Calculated properties

* amorphous SiO2 with 4.1 OH groups/nm², C atom (in a molecule with no bond to the surface; bonded to O and 2 C; one of 2 alike) of intact adsorbed hexafluoroacetylacetone (enol), adsorbate coverage of 0.69 per nm²: HSE06 ΔSCF on r²SCAN+rVV10 geometries (remark: not checked against measurements; one small patch, and a learned potential made the glass; the surface is metastable, as it has a lower form) core-level C 1s binding-energy shift (relative to C bonded to O and 2 C in gaseous Hhfac, 1.31, 1.36 and 1.52 Å from its heavy neighbours) -0.60 eV
* Ru(0001) (clean surface), C atom (in C3NiO3; bonded to O and Ni, and to Ru of the surface; one of 2 alike) of the adsorbed product of the step Ni(CO)4 → Ni(CO)3* + CO*, adsorbate coverage of 0.99 per nm²: PBEsol ΔSCF on r²SCAN+rVV10 geometries (remark: not checked against measurements; the product may have lower forms) core-level C 1s binding-energy shift (relative to C bonded to O and Ni in gaseous Ni(CO)4, after adding the adsorbate-free surface's work function) -3.13 eV
* amorphous Al2O3 bearing 7.2 fluorine atoms per square nanometer, C atom (bonded to 3 H and Si; one of 3 alike) of intact adsorbed SiMe3(NMe2), adsorbate coverage of 0.90 per nm²: PBEsol ΔSCF on r²SCAN+rVV10 geometries (remark: not checked against measurements; one small patch, and a learned potential made the glass; the surface is metastable, as it has a lower form; a bond of the surface opens) core-level C 1s binding-energy shift (relative to C bonded to 3 H and Si in gaseous SiMe3(NMe2)) 0.88 eV